Calculated properties

Task: estimate the HSE06 result for BeLi$_2$GeO$_4$ (space group Pc).
Answer: calculated band gap 6.63 eV